When the 193Ir Mössbauer spectrum of Mg2FeIrGe2 (Ibam) is calculated with DFT-r2SCAN, the Ir Mössbauer shift δ (w.r.t. Ir metal) is -0.63 mm/s.

When Ir-193 Mossbauer data on CaIrO4 (P2_1, no. 4) is calculated with DFT-r2SCAN, the Ir Mössbauer shift δ (w.r.t. Ir metal) is 0.58 mm/s.

When the 193Ir Mössbauer spectrum of Nb12IrIn3 (Pmmm) is calculated with DFT-r2SCAN, the Ir Mössbauer shift δ (w.r.t. Ir metal) is 1.63 mm/s.

We ran DFT-r2SCAN on Ir-193 Mossbauer data on Ir2RuSc4 (R-3m, no. 166) and found that its Ir Mössbauer shift δ (w.r.t. Ir metal) is 2.36 mm/s.

We ran DFT-r2SCAN on Ir-193 Mossbauer data on Cr2Ir2Ni (C2/m, no. 12) and found that its Ir Mössbauer shift δ (w.r.t. Ir metal) is 1.10 mm/s.

When the 193Ir Mössbauer spectrum of La3Ir2Si4 (C2/m) is calculated with DFT-r2SCAN, the Ir Mössbauer shift δ (w.r.t. Ir metal) is 1.11 mm/s.

When the 193Ir Mössbauer spectrum of TaRhIrPt (Pmmm) is calculated with DFT-r2SCAN, the Ir Mössbauer shift δ (w.r.t. Ir metal) is 0.35 mm/s.

We ran DFT-r2SCAN on Ir-193 Mossbauer data on iridium(III) sulfide (R-3c, no. 167) and found that its Ir Mössbauer shift δ (w.r.t. Ir metal) is -0.61 mm/s.

We ran DFT-r2SCAN on the 193Ir Mössbauer spectrum of MnRh14Ir (P4/mmm) and found that its Ir Mössbauer shift δ (w.r.t. Ir metal) is 0.82 mm/s.

When Ir-193 Mossbauer data on IrO6RbU (Imma, no. 74) is calculated with DFT-r2SCAN, the Ir Mössbauer shift δ (w.r.t. Ir metal) is 0.06 mm/s.

We ran r²SCAN+rVV10 on Ir-193 Mossbauer data on Ag6Cl12Ir (R-3, no. 148) and found that its Ir Mössbauer shift δ (w.r.t. Ir metal) is -1.37 mm/s.

We ran DFT-r2SCAN on Ir-193 Mossbauer data on Al2CoFe2IrTi2 (P-4m2, no. 115) and found that its Ir Mössbauer shift δ (w.r.t. Ir metal) is 1.06 mm/s.

We ran DFT-r2SCAN on Ir-193 Mossbauer data on IrNi4Sc (F-43m, no. 216) and found that its Ir Mössbauer shift δ (w.r.t. Ir metal) is 0.35 mm/s and its QS(Ir) is 0.00 mm/s.

When Ir-193 Mossbauer data on rhombohedral Ir3Te8 is calculated with r²SCAN+rVV10, the Ir Mössbauer shift δ (w.r.t. Ir metal) is -0.87 mm/s.

When Ir-193 Mossbauer data on GaHfIrNi (I-4m2, no. 119) is calculated with DFT-r2SCAN, the Ir Mössbauer shift δ (w.r.t. Ir metal) is 0.54 mm/s.

We ran DFT-r2SCAN on Ir-193 Mossbauer data on IrTa14W (Cmmm, no. 65) and found that its Ir Mössbauer shift δ (w.r.t. Ir metal) is 1.17 mm/s.

We ran DFT-r2SCAN on the 193Ir Mössbauer spectrum of ScIrGa4 (Cmcm) and found that its Ir Mössbauer shift δ (w.r.t. Ir metal) is 0.49 mm/s.

When the 193Ir Mössbauer spectrum of Ir2HfSi (Cmcm) is calculated with DFT-r2SCAN, the Ir Mössbauer shift δ (w.r.t. Ir metal) is 0.23 mm/s.

When Ir-193 Mossbauer data on Ir2Nb3Ta3 (R32, no. 155) is calculated with DFT-r2SCAN, the Ir Mössbauer shift δ (w.r.t. Ir metal) is 1.51 mm/s.

When Ir-193 Mossbauer data on IrPZr (Pnma, no. 62) is calculated with DFT-r2SCAN, the Ir Mössbauer shift δ (w.r.t. Ir metal) is -0.76 mm/s.

When Ir-193 Mossbauer data on Ca2CuIr (P4/mmm, no. 123) is calculated with DFT-r2SCAN, the Ir Mössbauer shift δ (w.r.t. Ir metal) is 1.23 mm/s.

When Ir-193 Mossbauer data on Al3Ir2NiSc2Zr (Amm2, no. 38) is calculated with DFT-r2SCAN, the Ir Mössbauer shift δ (w.r.t. Ir metal) is 2.03 mm/s.

When Ir-193 Mossbauer data on Ir2Mg2PdSc5 (P4/mbm, no. 127) is calculated with DFT-r2SCAN, the Ir Mössbauer shift δ (w.r.t. Ir metal) is 2.84 mm/s.

We ran DFT-r2SCAN on Ir-193 Mossbauer data on IrPdScZr (F-43m, no. 216) and found that its Ir Mössbauer shift δ (w.r.t. Ir metal) is 2.15 mm/s and its QS(Ir) is 0.00 mm/s.

When Ir-193 Mossbauer data on Cu2IrS4 (Imma, no. 74) is calculated with DFT-r2SCAN, the Ir Mössbauer shift δ (w.r.t. Ir metal) is -0.30 mm/s.

When Ir-193 Mossbauer data on IrMgRhV (F-43m, no. 216) is calculated with DFT-r2SCAN, the Ir Mössbauer shift δ (w.r.t. Ir metal) is 0.91 mm/s and the QS(Ir) is 0.00 mm/s.

When Ir-193 Mossbauer data on Ga12IrLa2 (P4/nbm, no. 125) is calculated with DFT-r2SCAN, the Ir Mössbauer shift δ (w.r.t. Ir metal) is -0.01 mm/s.

When Ir-193 Mossbauer data on Ir2PdRh4 (R-3m, no. 166) is calculated with DFT-r2SCAN, the Ir Mössbauer shift δ (w.r.t. Ir metal) is 0.46 mm/s.

When the 193Ir Mössbauer spectrum of IrAgZn6 (Pmm2) is calculated with DFT-r2SCAN, the Ir Mössbauer shift δ (w.r.t. Ir metal) is -0.80 mm/s.

We ran DFT-r2SCAN on Ir-193 Mossbauer data on IrPtVW (Pmmm, no. 47) and found that its Ir Mössbauer shift δ (w.r.t. Ir metal) is 0.88 mm/s.

We ran DFT-r2SCAN on Ir-193 Mossbauer data on Ca2IrRhSb2 (Ibam, no. 72) and found that its Ir Mössbauer shift δ (w.r.t. Ir metal) is -1.01 mm/s.

We ran DFT-r2SCAN on the 193Ir Mössbauer spectrum of Ca2IrGa7 (P-4m2) and found that its Ir Mössbauer shift δ (w.r.t. Ir metal) is -0.17 mm/s.